Computed values

Calculations on BaAt$_{2}$·2H$_{2}$O (C2/c) with r²SCAN shifted to the HSE06 gap yield a zero-frequency electronic refractive index of 2.00, an ε$_{∞}$ of 3.98, a real part of the complex refractive index at 589 nm of 2.07, a long-wavelength birefringence of 0.034, a birefringence (λ = 589 nm) of 0.027 and an Abbe value of 18.
With r²SCAN+rVV10, we obtain for C4H12F2Ga2N2O8P2 (P-1) an elastic shear modulus of 25.4 GPa, a Young modulus of 64.3 GPa, a Poisson ratio of 0.27, a D$_{calc}$ of 2.80 g/cc, a bulk modulus of elasticity of 44.6 GPa and an A$_{U}$ of 0.90.
Calculations on BaY$_{2}$Ge$_{3}$O$_{10}$ (P2$_{1}$/m) with r2SCAN yield a shortest Ge–O bond length of 1.73 Å, a shortest Y–O bond length of 2.22 Å and a shortest Ba–O bond length of 2.69 Å.
With r2SCAN, we obtain for YCoNiGa2 (I-4m2) a nickel electric field gradient (V$_{zz}$) of 0.29 ×10²¹ V/m², a Ni quadrupolar asymmetry parameter η$_{Q}$ of 0.85, a Ni quadrupolar coupling magnitude of 1.13 MHz, a Ni NQR frequency ν$_{NQR}$ (highest line) of 0.631 MHz, a gallium electric field gradient (V$_{zz}$) of 4.26 ×10²¹ V/m² and a Ga quadrupolar asymmetry parameter η$_{Q}$ of 0.20.
Calculations on Ca$_{2}$Zn$_{3}$Ga$_{4}$Al (P$\bar{4}$m2) with r2SCAN yield a real permittivity ε′ at 633 nm of 2.4 and a dielectric loss factor ε″ at 633 nm wavelength of 27.
With r2SCAN, we obtain for LaRuIrP$_{2}$ (I$\bar{4}$m2) a density of electronic states at ε$_{F}$ of 0.34 per eV per atom.
Calculations on AuGa$_{5}$Te$_{8}$ (P$\bar{4}$2m) with r²SCAN+rVV10 yield a m$_{h}$ (∥ ab) of 0.50 mₑ and an effective mass of holes in the c direction of 2.7 mₑ.
Calculations on Ac$_{2}$MnPuS$_{6}$ (R$\bar{3}$) with r2SCAN yield an E$_{f}$ of -2.00 eV/atom.